Simulation summary

GGA-PBE gives InNaS (space group P4/mmm) an E_form of -0.48 eV/atom. SevenNet-0 (machine-learned potential) gives rhombohedral NiAgPCl (space group R3m, rhombohedral) an E_form of -0.24 eV/atom. PET-OMAD-S (machine-learned potential) predicts that orthorhombic NbHf₂N₃ (space group Cmmm, orthorhombic) has an E_form of -1.70 eV/atom. revPBE+D3(BJ) predicts that orthorhombic Sn₂CSi₅ (space group Cmm2, orthorhombic) has an E_form of 0.36 eV/atom.